Computed values

Compound & Symmetry & Case & Method & Conductivity mass with 10²¹ electrons per cm³ at 600 K [mₑ] & Peak power factor with electrons at 600 K for 10 fs [μW/(cm K²)] & Peak power factor with electrons at 600 K for 10 fs along the best axis [μW/(cm K²)] & Conductivity mass with 10²¹ holes per cm³ at 600 K [mₑ] & Peak power factor with holes at 600 K for 10 fs [μW/(cm K²)] & Peak power factor with holes at 600 K for 10 fs along the best axis [μW/(cm K²)] \\
\hline
monoclinic Li$_3$ScTi$_4$Co$_2$Ni$_3$Ge$_5$ & C2, monoclinic & temperature: 600, doping: 21 & r2SCAN with spin-orbit coupling & 2.84 & 22.2 & 40.3 & 3.69 & 41.9 & 44.2 \\
tetragonal Zr$_2$FeNiSb$_2$ & I$\bar{4}$2d, tetragonal & temperature: 600, doping: 21 & r2SCAN with spin-orbit coupling & 1.22 & 20.9 & 26.2 & 2.03 & 60.3 & 88.2 \\